Simulation summary

- tetragonal rutile SnO$_2$, O$_{\mathrm{i}}$ defect, charge +1, spin 1/2, about C1 symmetry, nucleus: Sn with 6 O at 2.04 to 2.09 Å, 3.41 Å from the atom with the most spin: PBEsol on HSE06 geometries (remark: the isotropic part lacks core polarization) isotropic ¹¹⁹Sn hyperfine coupling a -7.09 MHz, axial ¹¹⁹Sn hyperfine coupling b (A∥ = a + 2b) -0.76 MHz
- monoclinic ZrO$_2$, Sn$_{\mathrm{Zr}}$ defect, charge +1, spin 1/2, about C1 symmetry, nucleus: Sn with 7 O at 2.03 to 2.41 Å, part of the defect, 2.17 Å from the atom with the most spin: PBEsol on HSE06 geometries (remark: the isotropic part lacks core polarization) isotropic ¹¹⁹Sn hyperfine coupling a 146 MHz, axial ¹¹⁹Sn hyperfine coupling b (A∥ = a + 2b) 3.54 MHz
- α-quartz SiO2 [P3221], C on O's site next to Sn on Si's site, charge +1, spin 1/2, about C1 symmetry, nucleus: Sn with 2 O at 1.97 to 2.30 Å, part of the defect, 3.03 Å from the atom with the most spin: r²SCAN on HSE06 geometries (remark: this charge is never the stable one; the isotropic part lacks core polarization) isotropic ¹¹⁹Sn hyperfine coupling a -44.6 MHz, axial ¹¹⁹Sn hyperfine coupling b (A∥ = a + 2b) -43.4 MHz
- InGaZnO$_4$ [P2/m], Sn$_{\mathrm{In}}$-V$_{\mathrm{In}}$ pair, Ga and Zn ordered in rows, charge -1, spin 1/2, on the In site with 6 O at a mean 2.19 Å and the In site with 6 O at a mean 2.19 Å, about C1 symmetry, nucleus: Sn with 6 O at 1.98 to 2.19 Å, part of the defect, 5.31 Å from the atom with the most spin: DD-PBE0 on HSE06 geometries (remark: the isotropic part lacks core polarization) isotropic ¹¹⁹Sn hyperfine coupling a 1.92 MHz, axial ¹¹⁹Sn hyperfine coupling b (A∥ = a + 2b) -0.23 MHz
- Si-I, Sn$_{\mathrm{Si}}$-Zn$_{\mathrm{Si}}$ pair, charge -1, spin 1/2, about C3v symmetry, nucleus: Sn with 3 Si at 2.53 to 2.54 Å and 1 Zn at 2.66 Å, part of the defect and with the most spin: r²SCAN on HSE06 geometries (remark: the isotropic part lacks core polarization) isotropic ¹¹⁹Sn hyperfine coupling a -1320 MHz, axial ¹¹⁹Sn hyperfine coupling b (A∥ = a + 2b) -298 MHz